Calculated properties

When Ag1 Ga2 I1 S3 (Cm) is calculated with hybrid DFT (HSE06), the calculated smallest direct gap is 2.20 eV.